| Compound | Symmetry | Case | Theory | Remark | Result |
|---|---|---|---|---|---|
| AlNi | Pm-3m | (112)[11-1] shear loading, all other σij = 0 | r2SCAN | past the first instability in r2SCAN | strain normal to the plane (at 14% shear strain) -1.4 %; strain normal to the plane (at 17.5% shear strain) -1.1 %; strain normal to the plane (at 21% shear strain) -0.4 %; strain normal to the plane (at 24.5% shear strain) 0.6 %; strain normal to the plane (at 28% shear strain) 2.0 %; strain normal to the plane (at 31.5% shear strain) 3.5 % |
| N4Si3 | P31c | α-Si3N4-type, shear plane (0001), shear direction [11-20], stress-free in all other components | r2SCAN | the indices depend on the axes' setting, which may be turned 180° about c from the usual one | strain normal to the plane (at 1.4% shear strain) 0.0 %; strain normal to the plane (at 3.5% shear strain) 0.0 %; strain normal to the plane (at 7% shear strain) -0.1 %; strain normal to the plane (at 10.5% shear strain) -0.3 %; strain normal to the plane (at 14% shear strain) -0.5 %; strain normal to the plane (at 17.5% shear strain) -0.7 % |
| ZnTe | F-43m | in shear on (111) along [11-2], other stresses relaxed | r2SCAN | - | strain normal to the plane (at 21% shear strain) -0.2 %; strain normal to the plane (at 24.5% shear strain) -0.3 %; strain normal to the plane (at 28% shear strain) -0.6 %; strain normal to the plane (at 31.5% shear strain) -0.9 %; strain normal to the plane (at 35% shear strain) -1.2 %; strain normal to the plane (at 38.5% shear strain) -1.5 % |
| Nb | Im-3m | (110)[001] shear loading, all other σij = 0 | r2SCAN | the structure may change to another form before the highest stress | strain normal to the plane (at 3% shear strain) -0.8 %; strain normal to the plane (at 3.5% shear strain) -1.0 %; strain normal to the plane (at 7% shear strain) -1.2 %; strain normal to the plane (at 10.5% shear strain) -0.7 %; strain normal to the plane (at 14% shear strain) 0.1 %; strain normal to the plane (at 17.5% shear strain) 0.9 % |
| InP | F-43m | ordered N-for-P substitution (1 per 8 P sites), neutral In8P7N supercell, space group F-43m, (111)[11-2] shear, all other stress components relaxed | r2SCAN | - | strain normal to the plane (at 21% shear strain) -0.5 %; strain normal to the plane (at 24.5% shear strain) -0.8 %; strain normal to the plane (at 28% shear strain) -1.2 %; strain normal to the plane (at 31.5% shear strain) -1.5 %; strain normal to the plane (at 33.2% shear strain) -1.6 %; strain normal to the plane (at 35% shear strain) -1.7 % |
| Si | Fd-3m | ordered N-for-Si substitution (1 per 16 Si sites), neutral Si15N supercell, space group R3m, (111)[11-2] shear, all other stress components relaxed | r2SCAN | the cell distorts with no load, and only one orientation of that was followed | strain normal to the plane (at 1.4% shear strain) 0.0 %; strain normal to the plane (at 3.5% shear strain) 0.0 %; strain normal to the plane (at 7% shear strain) 0.1 %; strain normal to the plane (at 10.5% shear strain) 0.1 %; strain normal to the plane (at 12.2% shear strain) 0.1 %; strain normal to the plane (at 14% shear strain) 0.1 % |
| CoSi2 | Fm-3m | fluorite, sheared on the (110) plane in the [001] direction, all other stresses relaxed to zero | r2SCAN | the structure may change to another form before the highest stress; past the first instability in r2SCAN | strain normal to the plane (at 28% shear strain) 4.8 %; strain normal to the plane (at 31.5% shear strain) 5.2 %; strain normal to the plane (at 35% shear strain) 5.5 %; strain normal to the plane (at 38.5% shear strain) 5.4 %; strain normal to the plane (at 42% shear strain) 0.7 % |